Calculated properties

1. CaVGe₃ (P6₃/mmc), (101̄0) surface plane, 10.6 Å film: r2SCAN mean distance to the closest neighbouring atom 2.625 angstrom, geometric slab thickness excluding atomic radii 9.589 angstrom, closest atom–atom distance 2.517 angstrom
2. Ag₂CdSiSe₂Te₂ (Fmm2), (110) surface plane, 12.1 Å film: HSE06 (remark: doubtful: the cells may differ in a second way, such as a distortion that only some of them made, so their differences needn't come from the stated change) mean distance to the closest neighbouring atom 2.463 angstrom, geometric slab thickness excluding atomic radii 13.09 angstrom, closest atom–atom distance 2.224 angstrom
3. AgAl₆ (R3̄m), (112̄0) surface plane, 5.7 Å film: r2SCAN mean distance to the closest neighbouring atom 2.732 angstrom, geometric slab thickness excluding atomic radii 4.250 angstrom, closest atom–atom distance 2.680 angstrom
4. KNa₂P (Pmmn), (100) surface plane, 14.7 Å film: HSE06 mean distance to the closest neighbouring atom 2.973 angstrom, geometric slab thickness excluding atomic radii 12.54 angstrom, closest atom–atom distance 2.746 angstrom
5. Cd4HgS3Te2 (Cm), (010) surface, 8.6 Å film: HSE06 mean distance to the closest neighbouring atom 2.555 angstrom, geometric slab thickness excluding atomic radii 7.485 angstrom, closest atom–atom distance 2.472 angstrom
6. VNi₂Ga (P4/mmm), (110) surface plane, 3.7 Å film: r2SCAN mean distance to the closest neighbouring atom 2.407 angstrom, geometric slab thickness excluding atomic radii 2.508 angstrom, closest atom–atom distance 2.348 angstrom
7. TiVMo₂N₄ (P6̄m2), (112̄0) surface plane, 7.0 Å film: r2SCAN mean distance to the closest neighbouring atom 2.013 angstrom, geometric slab thickness excluding atomic radii 5.632 angstrom, closest atom–atom distance 1.885 angstrom
8. SrO, (10-11) film, about 15 Å thick, with Se for the outermost O: PBEsol mean distance to the closest neighbouring atom 2.481 angstrom, height difference Δz between the highest and lowest atoms 15.60 angstrom, nearest-neighbour distance from a substitution site to the rest of the slab 2.785 angstrom